First-principles data

| Compound | Symmetry | Theory | zz component of the Pd electric-field-gradient tensor in its principal axis system [×10²¹ V/m²] | Electric field gradient asymmetry η at the palladium nucleus | Modulus of the palladium nuclear quadrupole coupling e²Qq/h [MHz] | Highest NQR transition frequency for Pd [MHz] | zz component of the Si electric-field-gradient tensor in its principal axis system [×10²¹ V/m²] | Electric field gradient asymmetry η at the silicon nucleus |
|---|---|---|---|---|---|---|---|---|
| orthorhombic Cu₅PdSi₂ | Immm | r2SCAN meta-GGA | 7.22 | 0.90 | 115 | 31.0 | 3.78 | 0.02 |